Relaxed structures from a DFT study of the gas-phase protolysis HfCl4 + PH3 → Hf(PH2)Cl3 + HCl

They can include metastable forms and fragments. Learned potentials proposed many of the starting structures.

A free molecule (3 Cl, 2 H, 1 Hf and 1 P atoms, singlet), relaxed in ωB97X-D3(BJ):
7
pbc="F F F"
Hf -0.008 -0.759 0.31
Cl -2.039 -1.402 1.221
Cl 0.274 -1.587 -1.843
Cl 1.801 -1.263 1.669
P -0.087 1.771 0.191
H -0.999 1.582 -0.892
H 1.058 1.658 -0.657
